Computed values

| formula | symmetry | case | method | remark | heat of formation [eV/atom] | expt. |
|---|---|---|---|---|---|---|
| BiNb2SbS4 | P-3m1 | - | PET-OMAD-S (machine-learned potential) | - | -0.92 | - |
| rutile chromium dioxide | P4_2/mnm | started as rutile | DFT-PBE | - | -1.89 | formation enthalpy = -2.07 eV/atom (298 K) |
| Fe2PtNi | Cmmm | - | PET-OMat-S (machine-learned potential) | - | -0.14 | - |
| Mn3Ni3Ge2 | R-3m | - | DFT-PBEsol | - | -0.15 | - |
| SnWSe4 | P2/m | - | r2SCAN+rVV10 | doubtful: it includes the strain energy of another functional's geometry | -0.33 | - |
| MgCo6Ge6 | P6/mmm | - | SevenNet-l3i5 (machine-learned potential) | - | -0.26 | - |